{"compound": "beta-lithium boronitride", "system": "ion: Li, by: vacancy, directions: 1", "method": "a search for hops corrected in HSE06 (with a learned potential, which alone relaxed some or all structures)", "V_Li hopping barrier E_mig for the easiest percolating pathway at the HSE06 level [eV]": 0.35}